{"compound": "3C-SiC", "space_group": "F-43m", "system": "Ir on Si's site, 3C polytype, charge 0, spin 1/2, about Cs symmetry, nucleus: Ir with 4 C at 1.99 to 2.00 Å, part of the defect and with the most spin", "method": "PBEsol on HSE06 geometries", "remark": "transition-metal guests' couplings missed their lab check; probably depends on the cell's size; the orbital term is left out, and may be large; the isotropic part lacks core polarization", "anisotropic ¹⁹³Ir hyperfine constant b (A∥ = a + 2b) [MHz]": 7.70}
{"compound": "monoclinic ZrO2", "space_group": "P21/c", "system": "Ir on Zr's site, charge -2, spin 1/2, about C1 symmetry, nucleus: Ir with 4 O at 1.93 to 2.07 Å and 1 Zr at 2.83 Å, part of the defect and with the most spin", "method": "PBEsol on HSE06 geometries", "remark": "transition-metal guests' couplings missed their lab check; this charge is never the stable one; the orbital term is left out, and may be large; the isotropic part lacks core polarization", "anisotropic ¹⁹³Ir hyperfine constant b (A∥ = a + 2b) [MHz]": -22.4}
{"compound": "zinc blende SiGe", "system": "Ir-for-Si substitution, an ordered alloy, charge 0, spin 1/2, about C3v symmetry, nucleus: Ir with 4 Ge at 2.38 to 2.39 Å, part of the defect and with the most spin", "method": "PBEsol on HSE06 geometries", "remark": "transition-metal guests' couplings missed their lab check; the orbital term is left out, and may be large; the isotropic part lacks core polarization", "anisotropic ¹⁹³Ir hyperfine constant b (A∥ = a + 2b) [MHz]": 13.4}